{"formula": "amorphous SiO2 with 1.4 free OH per nm²", "case": "etch step (*O)3SiF + HF(g) → (*O)2SiF2 + *OH (HF breaking the Si-O back bond), at the Si that starts bonded to F at 1.58, O at 1.63, O at 1.63 and O at 1.65 Å, whose 1.65 Å bond breaks, 1.45 nm² cell", "xc": "HSE06-D3(BJ)//r2SCAN+rVV10 with a ωB97M-V cluster correction", "remark": "r2SCAN+rVV10 missed its lab check on barriers; one patch of a glass that a learned potential made; one site of one small amorphous model; other bonds change too; the surface is metastable, as it has a lower form", "E_act (adsorbed reactants → TS) [eV]": 1.37, "barrier height relative to the separated reactants [eV]": 0.81, "Ea,rev [eV]": 2.88}
{"formula": "H-covered Si(111)", "case": "reaction SiCl4(g) + H* → SiCl3* + HCl(g) (exchange with a surface group; the two bonds swap partners) at a surface Si atom, 1.15 nm² cell", "xc": "HSE06-D3(BJ)//r2SCAN+rVV10 with a CCSD(T) cluster correction", "remark": "not checked against measurements", "E_act (adsorbed reactants → TS) [eV]": 2.98, "ETS relative to the separated reactants [eV]": 2.59, "back-reaction barrier from the surface-bound products [eV]": 2.40, "overall energy barrier including desorption (largest rise from any state to a subsequent one) [eV]": 2.98}